reaction Al(iPr-amd)(CH3)2* → Al(iPr-amd)(CH3)* + CH3* on Al/Ni-terminated NiAl(110), iPr-amd: N,N'-diisopropylacetamidinate by rev-vdW-DF2 (remark: this method missed its lab check) → Ea from the adsorbed reactant 0.05 eV, Ea,app (from the gas-phase reactant) -0.77 eV
TiO2 in the rutile structure with Al on 1 of the Ti sites and H on 1 of the interstitial sites in 8 formula units, lowest arrangement found, (110) film clamped to the lattice of SnO2, space group P1, the ideal rutile cell's axes a ≤ b, single domain at 0 K and fixed strain by r2SCAN+rVV10 with PBEsol's Born charges and ε∞ (remark: this method missed its lab check; the cell is polar, so this may be a frozen ferroelectric's response; undoped rutile TiO2 comes out much too soft) → orientationally averaged static dielectric constant 54.9, out-of-plane static dielectric constant 54.1, zero-frequency relative permittivity along a 60.7, static permittivity in the b direction 52.0, static dielectric constant along c 52.0